DFT results

We ran one-shot HSE06 on r2SCAN+rVV10 orbitals and geometries on a free-standing (001) film of 16 cation layers cut from rutile (P42/mnm) TiO2 (bare) (remark: not checked against measurements; these methods wrongly put other TiO2 phases below rutile) and found that its relative energy with respect to the bulk rutile phase (P42/mnm) is 221.1 meV per cation.